Within GGA-PBEsol, CuPt-ordered GaAlAs2 in R3m (+3.6% uniaxial strain along [0001]) (remark: without LO-TO splitting) is found to have a top zone-centre optical mode of 347 cm⁻¹.